Computed values

crystal, case, functional, remark, ⁶⁷Zn C_Q [MHz]
amorphous InGaZnO4 of low density (4.75 g/cm³), "Zn atom (bonded to 4 O; 3.30 Å from the defect) at an O vacancy holding one H (charge -1; as H on metal; the missing O was bonded to 1 Ga and 3 Zn; nearest metals Ga at 1.7 Å, Zn at 1.8 Å, Zn at 2.1 Å, Ga at 3.7 Å and In at 3.7 Å)", HSE06 on r2SCAN geometries, "such values missed their lab check; a learned potential made the glass; it may ionize in a larger cell; metals trap two of the electrons, and in HSE06 such forms are almost never as stable as charge +1", 27.4